DFT results

Formula; Space group; Functional; Result
Ba₂HfSe₃S; Immm, no. 71; r2SCAN+rVV10; "electron effective mass along [100] 0.17 mₑ; effective mass of electrons along the crystallographic b axis 0.19 mₑ"
NbV₂Si; Cmcm, no. 63; r²SCAN; "mean Bader effective charge QB of Nb 0.58 e; mean Bader effective charge QB of V 0.52 e; mean Bader effective charge QB of Si -1.62 e"